According to HSE06, Ag3HfH7 (Fmm2) has a calculated smallest direct gap of 2.087 eV.
At the MS0 level, TaCrIr6 (P4/mmm) (remark: doubtful: it includes the strain energy of another functional's geometry) shows a formation energy of -0.43 eV per atom.
According to r2SCAN, SrMnP (P4/nmm) (P = 4.5 GPa) has a density of states within about 0.2 eV of the Fermi level of 0.371 states/eV per atom, a spin polarisation near the Fermi level of -45.07 %, a largest spin moment on one atom of 2.062 μB and an orbital moment of the most magnetic element of 0.021 μB.
At the HSE06 level, In2BiAs (P-4m2) shows a formation energy of -0.17 eV per atom.
At the r2SCAN+rVV10 level, MnB4 (Pnnm) (+2.25% strain along [100], no Poisson relaxation) shows a density of states within about 0.2 eV of the Fermi level of 0.118 states/eV per atom, a spin polarisation near the Fermi level of -20.41 % and a largest spin moment on one atom of 0.707 μB.
According to r2SCAN, Sc5GaN6 (C2/m) (remark: doubtful) has a mean electron effective mass of 0.32 electron masses.
According to PET-OMat-S (machine-learned potential), LuZrBi (P4/nmm) has a lowest optical phonon at the zone centre (negative if imaginary) of 51.58 cm⁻¹.
At the PET-OMat-S (machine-learned potential) level, Zr8Au2GaPd (P422) shows an elastic constant C44 of 32.01 GPa, a Poisson's ratio (Hill average) of 0.411, a longitudinal speed of sound in a polycrystal of 4.056 km/s, a transverse speed of sound in a polycrystal of 1.578 km/s and an elastic Debye temperature of 193.6 K.